formula; symmetry; system; theory; remark; result
p(2×2) asymmetric-dimer structure of clean Si0.5Ge0.5(100); -; SiH3Cl adsorbed, 1.22 nm² cell; optB88-vdW//r²SCAN+rVV10; "not checked against measurements; one random arrangement of the alloy"; adsorption energy for molecular (undissociated) adsorption, negative if favorable -0.49 eV
(111)-oriented SrTiO3/LaScO3 perovskite superlattice; -; 2 and 2 cation planes in turn, stress-free, space group P1, pseudocubic axes a ≤ b ≤ c; r²SCAN+rVV10; "not checked against measurements; the cell is polar, so this may be a frozen ferroelectric's response; omits the quantum motion that keeps real SrTiO3 non-polar"; ionic polarization calculated from formal charges 5.8 μC/cm2
OH-terminated α-cristobalite SiO2(101) with 4.9 single Si-OH groups per nm²; -; band of the O-H stretch of weakly hydrogen-bonded OH bonded to Si (3 modes per cell) at the reacting site before the step O-H* + Si(nPr)(OMe)3 → O-Si(nPr)(OMe)2* + MeOH, 1.6 nm² cell; rev-vdW-DF2; such values missed their lab check in r2SCAN+rVV10; harmonic freq. (intensity-weighted avg.) 3538 cm-1
surface decomposition of CH2OH* to CHOH* + H* on the Si termination of NbSi2(10-12); -; -; harmonic transition-state theory on r²SCAN+rVV10//rev-vdW-DF2; the same calculation in rev-vdW-DF2 missed its lab check on barriers; "log10(kf/s⁻¹) at 200 °C 3.2; log10(kf/s⁻¹) at 300 °C 5.0; log10(kf/s⁻¹) at 400 °C 6.3"
CH3F on a (2×2)-O overlayer at hcp hollows on Ru(0001), θ_O = 1/4 ML; -; coverage 0.99 per nm², intact; r²SCAN+rVV10; -; "slab deformation energy 0.01 eV; deformation energy of the adsorbate 0.02 eV; interaction energy of the deformed adsorbate and surface -0.65 eV; nonlocal dispersion component of E_ads -0.22 eV; ΔE_ZPE on adsorption 0.04 eV; maximum harmonic frequency of the adsorbate 3159 cm-1"
reaction in which HOCl oxidizes the Si-Si bond of the silicon model cluster Si(SiH3)2(OH)-SiH3 in water; -; 3 further explicit waters, etchant at 1 mol/L, one-step oxidation; PBE0-D3(BJ)/SMD//B3LYP-D4; "this method missed its lab check; the change with temperature is unreliable"; common logarithm of the transition-state theory (TST) rate per bond per second in 1 molar etchant at 80 °C 1.4
low-density non-crystalline InGaZnO4 (mass density 4.75 g/cm³); -; "Zn atom (bonded to 3 O; to 4 O without the defect; 3.17 Å from the defect) at an O vacancy holding two H (charge +2; as one H on metal and a hydroxyl; the missing O was bonded to 1 In and 3 Zn; nearest metals Zn at 1.9 Å, In at 1.9 Å, Zn at 2.0 Å, Zn at 3.1 Å and Zn at 3.2 Å)"; r²SCAN; "not checked against measurements; a learned potential made the glass; without the cell's charged background, about 0.2 eV higher per unit of positive charge; with the core hole its sign may differ"; "Zn 1s XPS binding energy shift (initial-state approximation) referenced to the mean of all Zn sites in the defect-free film 0.99 eV; defect-induced initial-state shift in the Zn 1s binding energy of the same atom 0.36 eV"
titanium monoaluminide; P4/mmm, #123; free-standing wire, 0.76 nm across and running along [110],, indices of the four-atom cell, 8 atoms per repeat, as Al4Ti4; RPBE on rescaled r²SCAN geometries; -; DOS at EF 1.20 states/(eV atom)
Mo(110) with one threefold-site O atom per two top-layer Mo atoms (2×1 periodicity); -; "C atom (bonded to 3 H and N; one of 3 alike) of intact adsorbed NMe3, coverage 0.89 per nm²"; r²SCAN ΔSCF on r²SCAN+rVV10 geometries; not checked against measurements; "core-level C 1s binding-energy shift (relative to C bonded to 3 H and N in gaseous NMe3, after adding the adsorbate-free surface's work function) -0.68 eV; initial-state part of the C 1s shift (relative to C bonded to 3 H and N in gaseous NMe3, after adding the adsorbate-free surface's work function) 1.46 eV; final-state (screening) part of the C 1s shift (relative to C bonded to 3 H and N in gaseous NMe3, after adding the adsorbate-free surface's work function) -2.14 eV"
gaseous CuH(vtms); -; name: hydrido(vinyltrimethylsilane)copper; ωB97M-V//ωB97X-D3(BJ); -; "C 2p character of the excess-electron orbital in the relaxed anion 72 %; Cu 3d character of the excess-electron orbital in the relaxed anion 9 %; excess-electron MO fraction outside the free atoms' occupied AO shells (optimized anion) 10 %; r_rms of the extra electron's orbital in the relaxed anion 2.0 angstrom"
β-Si3N4(0001) with 6.0 NH2 and 6.0 NH per nm²; -; "band of the bend of NH bonded to two Si (mixed with the antisymmetric Si-N stretch of NH bonded to two Si; one mode per cell) at the reacting site after the step N-H* + Hf(NEtMe)4 → N-Hf(NEtMe)3* + HNEtMe, 1.5 nm² cell"; GGA-PBEsol; "not checked against measurements; the product may have lower forms"; absolute IR intensity A per cell (E-field perpendicular to the surface) 20 km/mol
2H-molybdenum(IV) telluride; -; interstitial boron atom (B_i), with the pure elements as reservoirs; HSE; "a lower state may be missing; not checked against measurements"; "formation energy with the Fermi level at midgap 1.20 eV; q minimizing the formation energy E_f(q) at EF = Eg/2 above the VBM 0.00 e; formation energy (charge +1, Fermi level at VBM) 0.65 eV; formation energy (charge 0, Fermi level at VBM) 1.20 eV; formation energy (charge -1, Fermi level at VBM) 1.94 eV"
Li-Pd-Al compound LiPdAl2; Fm-3m, #225; r2SCAN structure; r²SCAN with spin–orbit coupling + Boltzmann transport with a constant mean free path; the same calculation in r2SCAN missed its lab check; initial slope dρ_H/dB of the ordinary Hall resistivity at 295 K (negative if electron-like) 2.33 ×10⁻¹⁰ m³/C
a-HfO2 (6.7 OH/nm²); -; bis(cyclopentadienyl)dimethylhafnium adsorbed, 1.19 nm² cell; transition-state theory on rev-vdW-DF2//r²SCAN+rVV10; "not checked against measurements; one patch of a glass that a learned potential made"; "Arrhenius desorption activation energy of the intact molecule at 250 °C 0.90 eV; log10(k_des/s⁻¹) for molecular desorption at 150 °C 7.1; log10(k_des/s⁻¹) for molecular desorption at 250 °C 9.1; log10(k_des/s⁻¹) for molecular desorption at 350 °C 10.5; log10(k_des/s⁻¹) for molecular desorption at 450 °C 11.5"
magnesium- and silicon-codoped wurtzite Al0.75Sc0.25N, with 4.17% and 4.17% of cation sites occupied, respectively; -; stress-free, one quasi-random Al32Sc12Si2Mg2N48 cell, single domain; GGA-PBEsol; not checked against measurements; "piezoelectric coefficient e33 2.37 C/m²; piezoelectric coefficient e31 -0.74 C/m²; piezoelectric coefficient e15 -0.29 C/m²; piezoelectric stress constant e31,f of a clamped thin film -2.10 C/m²"
gas-phase ion-pair formation e⁻ + RuCp(SiH3)(CO)2 → RuCp(SiH3)(CO)⁻ (rearranged) + CO⁺ + e⁻; -; -; r²SCAN-D4//ωB97X-D3(BJ); not checked against measurements; thermochemical onset at 0 K 14.60 eV
am-Ga2O3; -; "Ga atom (bonded to 5 O; 3.81 Å from the defect) at interstitial H (charge -1; as H on metal; nearest metals Ga at 1.5 Å, Ga at 2.9 Å, Ga at 2.9 Å, Ga at 3.0 Å and Ga at 3.3 Å)"; HSE06 on r²SCAN geometries; "such values missed their lab check; a learned potential made the glass; usually not the lowest form at this charge; the sign means little, as η is near 1"; C_Q(⁷¹Ga) 23.3 MHz
Al dissolved interstitially in a-SiCN:H with 39% H; -; charge +3, mean over cells' lowest sites; r²SCAN; the glass is a bond-switching model; "Bader effective charge of Al, positive for electron loss 2.46 e; total magnetization 0 μ_B"
CF4 adsorbate on TiN(111) with a mixed O/O-H termination (2:1) that completely fills the next-layer N sites; -; coverage 1.08 per nm², intact; vdW-DF2; "not checked against measurements; an idealized termination"; adsorption energy, defined as E(adsorbate/surface) − E(surface) − E(free adsorbate) -0.26 eV
Si(100)(2×1)-H, one H atop each dimer atom; -; etch step (*Si)2(*SiH)SiH + H2O(g) → (*Si)2SiH(OH) + *SiH2 (H2O breaking the Si-Si dimer bond), 1.18 nm² cell; ωB97M-V//r²SCAN+rVV10 with a CCSD(T) cluster correction; not checked against measurements; "adsorption energy before reaction (negative if bound) -0.25 eV; reaction energy relative to the separated reactants -0.79 eV"
gas-phase reaction SnMe4 + H2S → SnMe3(SH) + CH4; -; -; ωB97M-V//PBE0-D3(BJ); "not checked against measurements; the barrier from the reactants' complex may be much higher"; "one-step barrier height in enthalpy at 298 K with respect to the free reactants 151.3 kJ mol⁻¹; one-step Gibbs free energy barrier at 298 K and 1 bar relative to the separated reactants 191 kJ mol⁻¹; one-step Gibbs free energy barrier at 500 K and 1 bar relative to the separated reactants 218 kJ mol⁻¹; one-step Gibbs free energy barrier at 700 K and 1 bar relative to the separated reactants 243 kJ mol⁻¹"
AlCl* on Al-terminated Al3Ti(110); -; -; detailed balance with unit sticking on RPBE//rev-vdW-DF2; the same calculation in rev-vdW-DF2 missed its lab check on binding energies; "log10(kd/s⁻¹) for desorption at 200 °C -2.6; log10(kd/s⁻¹) for desorption at 300 °C 0.5; log10(kd/s⁻¹) for desorption at 400 °C 2.7"
magnesium nickel phosphide Mg2Ni3P; R-3m, #166; r2SCAN structure; r²SCAN + Boltzmann transport with a constant mean free path; "this method missed its lab check; so anisotropic that a polycrystal's value can lie far from the mean"; "ordinary low-field Hall coefficient RH for B ∥ a at 295 K (negative for electrons) -2.65 ×10⁻¹⁰ m³/C; low-field ordinary Hall coefficient RH at 295 K for B ∥ c -5.10 ×10⁻¹⁰ m³/C; orientationally averaged weak-field ordinary Hall coefficient at 295 K -3.47 ×10⁻¹⁰ m³/C"
hexagonal lanthanum(III) oxide; -; nitrogen on the oxygen site (NO), charge 0, spin 1/2, on the O site with 6 La at a mean 2.73 Å, about D3d symmetry, nucleus: N with 6 La at 2.76 to 2.77 Å and 6 O at 3.14 to 3.15 Å, part of the defect and with the most spin; HSE; -; "isotropic part of the nitrogen-14 hyperfine tensor 12.4 MHz; ¹⁴N anisotropic hyperfine constant b (A∥ = a + 2b) 35.6 MHz; CQ(¹⁴N) 6.27 MHz; η_EFG 0.00; N↑ − N↓ in the atom's Voronoi cell 0.899 electrons; s-orbital spin population in the atom's PAW sphere 0.016 electrons"